Calculated properties

| compound | symmetry | system | functional | remark | result |
|---|---|---|---|---|---|
| YInO3 | Pna21 | - | vdW-DF-cx | doubtful: it includes the strain energy of another functional's geometry | ΔHf -2.74 eV atom⁻¹ |
| AlNi2Zr | P63/mmc, No. 194 | - | SCAN | - | DOS near EF (about ±0.2 eV) 0.649 states/eV per atom |
| Pb3SnSeTe3 | P4/mmm | +2% biaxial strain in the (001) plane | GFN1-xTB (tight binding) | - | ΔE vs. the undeformed cell 20.89 meV/atom; direction-averaged in-plane stress σip (positive for tension) 5.697 GPa |
| ordered ZnSiP0.5As1.5 | C2, No. 5 | +2% (001) biaxial strain | LDA | - | ΔE vs. the undeformed cell 7.584 meV/atom; direction-averaged in-plane stress σip (positive for tension) 3.048 GPa |
| Zn3LiTlO4 | Cm, No. 8 | - | MACE-MPA-0 (machine-learned potential) | without LO-TO splitting | highest optical phonon frequency at Γ 565 cm^-1 |
| SnInZn | P4/nmm, No. 129 | lattice fixed to that of ZnInGa | HSE06 | without LO-TO splitting | highest optical phonon frequency at Γ 214 cm^-1 |
| Al4Y3Ge2 | P-62m, No. 189 | - | HSE06 | doubtful: it includes the strain energy of another functional's geometry | ΔHf -0.66 eV atom⁻¹ |
| Ru2Mo2VTi3N4 | C2, No. 5 | - | r2SCAN | - | density ρ 7.688 g cm⁻³; average nearest-neighbour interatomic distance 2.023 Å; cell length a 5.900 Å; cell length b 8.006 Å; unit-cell edge length c 5.895 Å; conventional-cell β 90.01 deg |